{"compound": "bulk diffusion of In in Cu", "method": "GGA-PBEsol", "remark": "the same calculation in r2SCAN missed its lab check", "migration barrier of the pair of substitutional In and a vacancy on Cu sites [eV]": 0.84}